| formula | system | method | remark | result |
|---|---|---|---|---|
| the aqueous reaction H3PO4 + In(OH)2(NHInF(OH)(H2O))(H2O) → P(O)(OH)2(OInF(OH)(H2O)) + In(OH)2(NH2)(H2O) | undissociated molecules at 1 mol/L in pure water, no explicit solvent | DLPNO-CCSD(T)/CBS//B3LYP-D4 plus ωB97M-V/SMD solvation | checked against only a few measurements | G(products) − G(reactants) at 25 °C -37.4 kJ mol⁻¹ |
| aqueous reaction with reactants H₂O₂ and GeF₂(OH)(SiH₃) and products H₂O and GeF₂(OH)(OSiH₃) | un-ionized molecules at 1 M in pure water, without explicit solvation | DLPNO-CCSD(T)/CBS//B3LYP-D4 plus ωB97M-V/SMD solvation | checked against only a few measurements | G(products) − G(reactants) at 25 °C -427.2 kJ mol⁻¹ |
| aqueous reaction with reactants H₂O₂ and Hf(OH)₃(NH₂) and products NH₃ and Hf(OH)₃(OOH) | un-ionized molecules at 1 M in pure water, without explicit solvation | ωB97M-V/SMD//B3LYP-D4 | checked against only a few measurements | G(products) − G(reactants) at 25 °C -72.8 kJ mol⁻¹; ΔE_rxn (electronic) -81.6 kJ mol⁻¹ |
| aqueous reaction with reactants NH₂OH and SiH(OH)(SiH₃)₂ and products Si(OH)(ONH₂)(SiH₃)₂ and H₂ | un-ionized molecules at 1 M in pure water, without explicit solvation | PBE0-D3(BJ)/SMD//B3LYP-D4 | checked against only a few measurements | G(products) − G(reactants) at 25 °C -55.5 kJ mol⁻¹ |
| aq. reaction forming SnF(OH)(CH₃)₂ plus Sn(OH)₃(CH₃) from HF plus Sn(OH)(CH₃)₂(OSn(OH)₂(CH₃)) | un-ionized molecules at 1 M in pure water, without explicit solvation | DLPNO-CCSD(T)/CBS//B3LYP-D4 plus ωB97M-V/SMD solvation | checked against only a few measurements; the continuum hydrates HF too weakly | G(products) − G(reactants) at 25 °C -41.8 kJ mol⁻¹ |
| solution-phase reaction Zr(OH)₃(OZr(OH)₃) + CH₃COOH = Zr(OH)₃(OC(O)(CH₃)) + Zr(OH)₄ (as written, in water) | un-ionized molecules at 1 M in pure water, without explicit solvation | r2SCAN-D4/SMD//B3LYP-D4 | checked against only a few measurements | G(products) − G(reactants) at 25 °C 12.6 kJ mol⁻¹ |
| reaction Si(OH)₃(N(CH₃)(SiH₃)) + HF → SiH₃(NHCH₃) + SiF(OH)₃ in aqueous solution | un-ionized molecules at 1 M in pure water, without explicit solvation | DLPNO-CCSD(T)/CBS//B3LYP-D4 plus ωB97M-V/SMD solvation | checked against only a few measurements; the continuum hydrates HF too weakly | G(products) − G(reactants) at 25 °C -78.4 kJ mol⁻¹ |
| aqueous reaction C2H12O4Si4 (SMILES C[Si]1(C)O[SiH2]O[SiH2]O[SiH2]O1) + HF → SiF(CH3)2(OSiH2OSiH2OSiH2OH) | un-ionized molecules at 1 M in pure water, without explicit solvation | r2SCAN-D4/SMD//B3LYP-D4 | checked against only a few measurements; the continuum hydrates HF too weakly | G(products) − G(reactants) at 25 °C -11.8 kJ mol⁻¹ |
| the aqueous reaction NH2OH + Si(OH)(GeH3)3 → Si(OH)(GeH3)2(ONH2) + GeH4 | undissociated molecules at 1 mol/L in pure water, no explicit solvent | r2SCAN-D4/SMD//B3LYP-D4 | checked against only a few measurements | G(products) − G(reactants) at 25 °C -72.9 kJ mol⁻¹ |
| aqueous reaction with reactants H₂O and Cd(OH)(TeH)(H₂O)₂ and products Cd(OH)₂(H₂O)₂ and TeH₂ | un-ionized molecules at 1 M in pure water, without explicit solvation | LC-ωPBE-D3(BJ)/SMD//B3LYP-D4 | checked against only a few measurements | G(products) − G(reactants) at 25 °C 100.2 kJ mol⁻¹ |
| reaction Si(OH)₂(CH₃)(OSi(OH)₃) + H₂O₂ → Si(OH)₂(CH₃)(OOH) + Si(OH)₄ in aqueous solution | un-ionized molecules at 1 M in pure water, without explicit solvation | ωB97M-V/SMD//B3LYP-D4 | checked against only a few measurements | G(products) − G(reactants) at 25 °C 25.2 kJ mol⁻¹; ΔE_rxn (electronic) 32.7 kJ mol⁻¹ |
| the aqueous reaction H2O + Sn(OH)(CH3)2(OSn(OH)2(CH3)) → Sn(OH)2(CH3)2 + Sn(OH)3(CH3) | undissociated molecules at 1 mol/L in pure water, no explicit solvent | DLPNO-CCSD(T)/CBS//B3LYP-D4 plus ωB97M-V/SMD solvation | checked against only a few measurements | G(products) − G(reactants) at 25 °C -1.6 kJ mol⁻¹ |
| HF(aq) + Ga(OH)₂(NHGaCl₂(H₂O))(H₂O)(aq) → Ga(OH)₂(NH₂)(H₂O)(aq) + GaFCl₂(H₂O)(aq) | un-ionized molecules at 1 M in pure water, without explicit solvation | LC-ωPBE-D3(BJ)/SMD//B3LYP-D4 | checked against only a few measurements; the continuum hydrates HF too weakly | G(products) − G(reactants) at 25 °C -31.9 kJ mol⁻¹ |
| aq. reaction forming SiF(OH)₃ plus GeH(SiH₃)₃ from HF plus Si(OH)₃(Ge(SiH₃)₃) | un-ionized molecules at 1 M in pure water, without explicit solvation | r2SCAN-D4/SMD//B3LYP-D4 | checked against only a few measurements; the continuum hydrates HF too weakly | G(products) − G(reactants) at 25 °C -133.9 kJ mol⁻¹ |
| reaction between H₃PO₄ and Si(OH)₂(OSiH₃)(CH₂CH₂CF₃) in aqueous solution giving Si(OH)₂(CH₂CH₂CF₃)(OP(O)(OH)₂) and SiH₃(OH) | un-ionized molecules at 1 M in pure water, without explicit solvation | r2SCAN-D4/SMD//B3LYP-D4 | checked against only a few measurements | G(products) − G(reactants) at 25 °C 11.4 kJ mol⁻¹ |
| aqueous reaction with reactants NH₂OH and SiH(SiH₃)₂(OSiH₃) and products SiH(ONH₂)(SiH₃)(OSiH₃) and SiH₄ | un-ionized molecules at 1 M in pure water, without explicit solvation | ωB97M-V/C-PCM//B3LYP-D4 | checked against only a few measurements | G(products) − G(reactants) at 25 °C -102.5 kJ mol⁻¹ |